pristine (-111) facet of m-HfO$_2$, C atom (bonded to O and 2 C, and to O of the surface) of intact adsorbed acetone, surface coverage 0.76 nm⁻² by r²SCAN on r²SCAN+rVV10 geometries (remark: a bond of the surface opens) → ground-state Bader charge of C 1.06 e, net Bader charge of the core-ionized carbon atom, core-hole charge included -0.05 e, increase in the adsorbate's Bader electron population with the core hole (an overestimate of the charge transfer) 0.62
hydroxylated α-Al2O3(0001), with 5.1 terminal OH and 5.1 bridging OH per nm², C atom (in C9H24HfN3; bonded to 3 H and C; one of 3 alike) of the adsorbed product of the step O-H* + Hf(NEtMe)4 → O-Hf(NEtMe)3* + HNEtMe, coverage 0.73 per nm² by r²SCAN on r²SCAN+rVV10 geometries (remark: the product may have lower forms) → ground-state Bader charge of C 0.03 e, net Bader charge of the core-ionized carbon atom, core-hole charge included -1.10 e, increase in the adsorbate's Bader electron population with the core hole (an overestimate of the charge transfer) 0.08, highest minus lowest initial-state C 1s core-level shift (CLS) among like atoms 0.09 eV